formula & space group & case & functional & remark & result \\
\hline
Ga-Zn-O in the amorphous phase (Ga:Zn at. ratio 1:2) & - & O atom (neighbours Zn at 1.93 Å (which has 4 O), Zn at 1.95 Å (4 O), Zn at 2.00 Å (4 O), Zn at 2.13 Å (4 O)), defect-free, quenched sample 1 & r²SCAN ΔSCF & not checked against measurements; a learned potential made the glass & ΔBE(O 1s) relative to the O mean in the defect-free film -0.08 eV \\
H transfer from Ru(acac)2* to the Ru(0001) surface to give Ru(CH$_3$C(O)CHC(CH$_2$)O)(acac)* + H* & - & acac: acetylacetonate & RPBE//rev-vdW-DF2 & - & activation barrier relative to the adsorbed reactant 0.34 eV \\
dissociative electron attachment to gas-phase Si(CF$_3$)F yielding Si(CF$_3$)⁻ + F & - & - & B2GP-PLYP-D3(BJ)//ωB97X-D3(BJ) & not checked against measurements & 0 K thermochemical limit for the reaction 4.38 eV \\
Zr-substituted anatase TiO$_2$ (6 Zr on Ti sites per 8 formula units) & - & one quasi-random cell, stress-free, space group P-1, the ideal anatase cell's axes a ≤ b, single domain at 0 K and fixed strain & r²SCAN+rVV10 with PBEsol's Born charges and ε∞ & this method missed its lab check & avg. static dielectric constant κ 22.3; static dielectric constant along a 24.0; static relative permittivity along the b axis 26.4; static dielectric constant along c 16.3 \\
InGaZnO4 & P2/m & Zn on In's site, with its cations ordered, on the In site with 6 O neighbours at a mean 2.19 Å, net spin 2 μB at charge +1 and 1 μB at charge 0 & HISS & one vibration describes it poorly; from an extrapolated curve; such values missed their lab check & Huang–Rhys factor S for relaxation in charge state +1 from the geometry of charge state 0 41 \\
La/Nb co-substituted Pca2₁ HfO$_2$ (La on 3.12% of cation sites, Nb on 3.12% of cation sites) & - & stress-free, one quasi-random Hf30LaNbO64 cell, single domain, axis 1 the long one and 3 along the polarization as counted from fluorite & r²SCAN+rVV10 & not checked against measurements & stiffness tensor element c$_{44}$ 95 GPa; stiffness tensor element c$_{55}$ 94 GPa; stiffness tensor element c$_{66}$ 135 GPa \\
chlorine-passivated Si(100)-2×1 surface with a single Cl on every dimer atom & - & C atom (in C3H6O2; bonded to 2 O and C, and to Si of the surface) of reacted EtCOOH (inserted into a surface Si-Si bond), coverage 0.85 per nm² & HSE06 ΔSCF on r²SCAN+rVV10 geometries & other products may be lower & C 1s binding energy (referenced to the vacuum level of the adsorbate-free surface, calibrated to one measured line) 292.57 eV \\
gas-phase reaction SiCl3(OiPr) → SiCl2(OiPr) + Cl & - & - & ωB97M(2)//PBE0-D3(BJ) & - & DH_298 (bond dissociation enthalpy) 472.9 kJ mol⁻¹ \\
one added water molecule (whole or as two hydroxyls) in amorphous In-Ga-Zn oxide (In:Ga:Zn = 1:3:6) & - & at a site beside a void where it rests at charge 0 as two hydroxyls, with O bonded to Ga at 1.94 Å, Zn at 1.97 Å, Zn at 2.25 Å, and O bonded to Zn at 1.95 Å, Zn at 1.97 Å & HISS & a learned potential made the glass; not checked against measurements, and a related check on crystals missed; one site in one model & E$_{2OH}$ − E$_{molecule}$ -0.01 eV \\
second transition state in the aqueous cleavage of the Si-O bond of Si(CH3)(OH)2-OSiH3 (a cluster model of a low-k organosilicate) by HF & - & 3 further explicit waters, etchant at 1 mol/L, associative path; at this point: H transfer & B3LYP-D4/C-PCM & - & length of the Si–O bond to the leaving group 1.913 Å; imaginary frequency (absolute value) 507 cm-1 \\
bare Cu(111) & - & reaction HfCp2Cl2 → Hf(C5H5)2Cl* + Cl* (HfCp2Cl2 = dichlorobis(cyclopentadienyl)hafnium), 0.88 nm² cell, gas at 10 Pa & transition-state theory on r²SCAN+rVV10 & this method missed its lab check on sticking probabilities & base-10 logarithm of the Arrhenius A factor for reaction from the adsorbed precursor state in s⁻¹ at 250 °C 12.2; log10 of the rate constant from the adsorbed state in s⁻¹ at 250 °C 9.5 \\
gas-phase conversion of SiH$_4$ to SiH$_3$I via protonolysis by HI with release of H$_2$ & - & - & transition-state theory with Eckart tunneling on PW6B95-D3(BJ)//ωB97X-D3(BJ) & the same calculation in ωB97M-V missed its lab check on rates & decadic logarithm of the reaction rate constant in cm³ per molecule per second at 100 °C in the high-pressure limit -32.9; decadic logarithm of the reaction rate constant in cm³ per molecule per second at 200 °C in the high-pressure limit -28.4; decadic logarithm of the reaction rate constant in cm³ per molecule per second at 300 °C in the high-pressure limit -25.4; decadic logarithm of the reaction rate constant in cm³ per molecule per second at 400 °C in the high-pressure limit -23.3 \\